{"formula": "InAl2SbAs2", "sg": "Imm2", "xc": "HSE06@PBE", "calculated minimum direct energy gap [eV]": 1.082}
{"formula": "Ba2ZrSnO6", "sg": "Fm-3m", "case": "sheared by +3.6% between the [001] and [110] axes", "xc": "GGA-PBEsol", "remark": "doubtful", "hole eff. mass (directional harmonic avg.) [m₀]": 1.204}